DFT results

- hexagonal niobium diboride: vdW-DF-C09 density of states within about 0.4 eV of the Fermi level 0.333 states/eV per atom
- Pd₄S (tetrapalladium sulfide) in P4̄2₁c, No. 114: AM05 density of states within about 0.4 eV of the Fermi level 0.611 states/eV per atom
- Ni3Cu3Al2 in P-4m2, Au substituting for Ni (site 2 of 3), 1 in 12: r²SCAN density of states within about 0.4 eV of the Fermi level 0.363 states/eV per atom
- CoRu3Si8 in Pm-3m: PBEsol density of states within about 0.4 eV of the Fermi level 0.483 states/eV per atom
- ordered TiGe₀.₅Si₁.₅ in C2, No. 5, As_Si (next to 5 Si and 5 Ti), dopant: As, 16.7%: PBEsol density of states within about 0.4 eV of the Fermi level 0.330 states/eV per atom
- PtGa₂ intermetallic in I4/mmm, No. 139, Zn_Ga, biaxial ε∥ = -0.8% on (001), 12.5% Zn: PBEsol density of states within about 0.4 eV of the Fermi level 0.368 states/eV per atom
- C14 HfAl₂ in P6₃/mmc, No. 194: PBEsol density of states within about 0.4 eV of the Fermi level 0.360 states/eV per atom
- RhCoNiAl3 in Immm, neutral Rh-on-Co antisite (site 2 of 2), 24-atom cell: PBEsol density of states within about 0.4 eV of the Fermi level 0.516 states/eV per atom, spin polarisation near the Fermi level 1.68 %, net spin moment of the cell 0.877 μB, largest spin moment on one atom 0.341 μB
- ordered W₀.₈₇₅Mo₀.₁₂₅ in P4̄m2, No. 115, Zr_W (site 2 of 3), dopant: Zr, 14.3%: LAK density of states within about 0.4 eV of the Fermi level 0.599 states/eV per atom
- LaPt₅ intermetallic in P6/mmm, No. 191, Cu_Pt (6-fold site), dopant: Cu, 10%: PBEsol density of states within about 0.4 eV of the Fermi level 0.679 states/eV per atom
- InGa₂SbAs₂ in P3m1, No. 156: PBE+D3 (remark: doubtful) density of states within about 0.4 eV of the Fermi level 0.049 states/eV per atom
- zirconium tantalum iridium silicide ZrTaIr₂Si₂ in Pmn2₁, No. 31: PBE density of states within about 0.4 eV of the Fermi level 0.467 states/eV per atom
- ordered Ta₀.₇₅Nb₀.₂₅ in Fm3̄m, No. 225: PBE density of states within about 0.4 eV of the Fermi level 1.341 states/eV per atom, shear modulus (Hill average) 62.99 GPa, Young's modulus (Hill average) 170.3 GPa, highest zone-centre vibration of the computed cell 183.8 cm⁻¹, energy of mixing from Ta and Nb in the Im-3m structure 0.005 meV/atom, Poisson's ratio (Hill average) 0.352
- TaMoS₃Se in P3m1, No. 156, P_S (site 1 of 3), site fraction 1/12: rev-vdW-DF2 density of states within about 0.4 eV of the Fermi level 0.357 states/eV per atom
- β-Ti₃Au in Pm3̄n, No. 223: WC density of states within about 0.4 eV of the Fermi level 1.132 states/eV per atom
- NbTi₃Si₂Ge₂ in Pmmm, No. 47: r²SCAN density of states within about 0.4 eV of the Fermi level 0.540 states/eV per atom
- iridium platinum palladium silicide IrPt₂PdSi₄ in Pm, No. 6, Al_Si (site 4 of 4), dopant: Al, 25%: PBEsol density of states within about 0.4 eV of the Fermi level 0.243 states/eV per atom
- Bi₂O₂Te (bismuth oxytelluride) in I4/mmm, No. 139, Teᵢ⁰, 25-atom host supercell: PBE density of states within about 0.4 eV of the Fermi level 0.057 states/eV per atom
- 1T-TiSe2 in P-3m1: PBE+D3(BJ) density of states within about 0.4 eV of the Fermi level 0.321 states/eV per atom
- HfC (hafnium(IV) carbide) in I4/mmm, No. 139, ε_biaxial = +1%, strain plane (001): PBEsol density of states within about 0.4 eV of the Fermi level 0.151 states/eV per atom
- niobium molybdenum sulfide NbMoS₄, two-dimensional crystal, with -1% equibiaxial strain applied in the sheet plane: revPBE (remark: doubtful) density of states within about 0.4 eV of the Fermi level 0.477 states/eV per atom
- MgRuSn₄ intermetallic in I4/mcm, No. 140, V_Mg⁰, 24-atom host supercell: r²SCAN (remark: doubtful) density of states within about 0.4 eV of the Fermi level 0.237 states/eV per atom
- Hf4CN3 in Pm-3m: rSCAN density of states within about 0.4 eV of the Fermi level 0.267 states/eV per atom
- calcium gallium germanide CaGaGe in P6₃/mmc, No. 194, Al_Ge, site fraction 1/12: PBEsol density of states within about 0.4 eV of the Fermi level 0.206 states/eV per atom
- HfSeTe in P6̄m2, No. 187, W_Hf (next to 6 Se), site fraction 1/8: LDA density of states within about 0.4 eV of the Fermi level 0.598 states/eV per atom
- Ti₃C₂F in P4̄m2, No. 115: LDA density of states within about 0.4 eV of the Fermi level 0.760 states/eV per atom
- PtAu intermetallic in P6̄m2, No. 187, Cu_Au, site fraction 1/18: PBEsol density of states within about 0.4 eV of the Fermi level 0.582 states/eV per atom
- ordered InAs₀.₂₅Sb₀.₇₅ in R3m, No. 160, V_Sb⁰ (site 3 of 3), 32-atom host supercell: PBEsol (remark: doubtful) density of states within about 0.4 eV of the Fermi level 0.151 states/eV per atom
- orthorhombic platinum monosilicide: r²SCAN density of states within about 0.4 eV of the Fermi level 0.220 states/eV per atom
- rhodium silicide Rh₃Si₂ in P3̄m1, No. 164, V_Rh⁰ (11-fold site), 30-atom host supercell: PBEsol density of states within about 0.4 eV of the Fermi level 0.289 states/eV per atom
- ZrN (zirconium(III) nitride) in P6₃/mmc, No. 194, C_N, dopant: C, 25%: r²SCAN density of states within about 0.4 eV of the Fermi level 0.261 states/eV per atom
- tungsten ruthenium silicide WRuSi in P31m, No. 157, W_Si⁰ (3-fold site), 27-atom host supercell: BLYP (remark: doubtful: the average over energy may be far from the value at the Fermi level itself, and can even change the other way) density of states within about 0.4 eV of the Fermi level 0.793 states/eV per atom